crystal; case; theory; remark; anharmonic wavenumber (Morse estimate) [cm-1]
alpha-cristobalite SiO2 (101) surface carrying 4.9 × 10¹⁴ NH2/cm²; band of the N-H stretch of weakly hydrogen-bonded NH bonded to two Si (one mode per cell) at the reacting site after the step N-H* + SiMe3(NMe2) → N-SiMe3* + HNMe2, lateral cell size 1.6 nm²; r2SCAN+rVV10; "such values missed their lab check in r2SCAN+rVV10; one of several forms of this termination; the product may have lower forms; rough for a hydrogen-bonded group"; 3232
β-Si3N4(0001) with 6.0 NH2 and 6.0 NH per nm²; "band of the N-H stretch of hydrogen-bonded NH2 bonded to two Si (the higher in wavenumber of 2 such; one mode per cell) at the reacting site before the step N-MoF5* + NH3 → N-MoF4(NH2)* + HF (earlier: MoF6 binds at N-H and loses F as HF; one surface proton had also moved), 1.5 nm² cell"; r2SCAN+rVV10; "such values missed their lab check in r2SCAN+rVV10; rough for a hydrogen-bonded group"; 2767